crystal	space group	theory	elastic modulus C44 [GPa]	ν (Hill average)	longitudinal sound velocity vl (polycrystalline) [km/s]	polycrystalline transverse sound velocity [km/s]	θD from elastic constants [K]
CuNiSn	P4₂/mmc, No. 131	PET-OMat-S (machine-learned potential)	53.23	0.331	4.529	2.275	297.9
Rh₄GaAl₃	P4/mmm, No. 123	MACE-MPA-0 (machine-learned potential)	108.3	0.297	6.167	3.311	461.1